First-principles data

Formula	Symmetry	Case	Theory	Electron affinity [eV]
BiSb3S3Te3	-	Sn_Bi defect in a sheet, 1 out of 4	HSE06	5.01
AlHg2KS4 (010) surface	I222	slab thickness = 11.2 Å	HSEsol+SOC	3.94
ZrW2O8	-	N substituting for O (1-fold site) in a sheet, 1 in 24	r2SCAN	6.96
BaNbRhO6	P312	(11-20) surface, 7.9 Å film	HISS	5.38
YLaS3 (100) surface	P2_1/m	slab thickness = 15.6 Å	PBEsol	4.54
Sn4CdTe5 (110) surface	I4	slab thickness = 20.9 Å	PBEsol	4.26
Sn2MgSb2 (110) surface	Cmc2_1	slab thickness = 9.1 Å	PBEsol	4.02
AgLaCaTe3 (010) surface	P2_1/m	slab thickness = 10.8 Å	HISS+SOC	3.80